Simulation summary

* P atom inserted into amorphous Ti37Al27C36, inserted into the largest voids, then relaxed, average over sites: DFT-r2SCAN (remark: a learned potential made the glass) magnetic moment of P at the saddle point of the jump with the lowest migration barrier 0.0 μB, nearest-neighbor distance of P at the saddle point of the lowest-barrier hop 2.30 Å